According to transition-state theory on HSE06-D3(BJ)//r²SCAN+rVV10, the reaction Ru(tmm)(CO)3 → Ru(tmm)(CO)2* + CO (Ru(tmm)(CO)3 = tricarbonyl(trimethylenemethane)ruthenium) on AlN(0001) fully covered by NH2 and NH3 in a 3:1 ratio, one per top Al site (lateral cell area 1.00 nm², under 10 Pa of gas) (remark: not checked against measurements; the polar slab has an unscreened field) has an Arrhenius activation energy of the gaseous product's desorption step, 250 °C of 0.10 eV and a log10 of the desorption rate constant of the gaseous product in s⁻¹ at 250 °C of 12.6.
At the r²SCAN+rVV10 level, monoclinic (P21/c) HfO2 with Si on 6.25% of the cation sites (clamped to the polar phase's (001) plane at +3% biaxial strain, in its own lowest orientation, one quasi-random Hf30Si2O64 cell) shows a cell volume normalized per cation site of 34.77 Å^3 and a half the trace of the in-plane stress tensor (tensile positive) of 5.4 GPa.
At the DFT (r2SCAN) level, Mg-doped polar orthorhombic ZrO2 (Pca2₁) with Mg on 3.12% of cation sites and charge-compensating vacancies on 1.56% of O sites (biaxially strained (-2%) (001) film, single Zr31MgO63 SQS, coherent polarization reversal through the tetragonal structure) (remark: the same calculation in r2SCAN+rVV10 missed its lab check; real films switch at far lower fields) shows an E_c,int from the path's maximum slope, forward direction of 8.9 MV/cm and an E_c,int from the path's maximum slope, backward direction of 7.3 MV/cm.
According to RPBE, Sb substituting for Si at the coincidence interface of B20 CoSi(001) with Ta-terminated WC-type TaN(0001) (area per solute 1.54 nm², supercell with 8:21 surface cells, rotation angle 0°, in-plane strains in TaN of -0.5% and -1.5%) (remark: the same calculation in r2SCAN missed its lab check; an idealized interface, with no sites tried inside the TaN; the interface was relaxed in a higher electronic state; the host has moments that may be an artifact; the conductor would break within itself first) has a change in Griffith work of interfacial separation per solute atom (Rice-Wang, negative if embrittling), solute on the TaN fracture surface of -1.51 eV.